First-principles data

monoclinic HfO2 (#14), Sr-Zr pair (Sr_{Hf}–Zr_{Hf}), charge -1, spin 1/2, about C1 symmetry, nucleus: Sr with 7 O at 2.28 to 2.48 Å, part of the defect, 2.37 Å from the atom with the most spin by hybrid DFT (HSE06) → f-electron spin density integrated over the atomic PAW sphere 0.002 electrons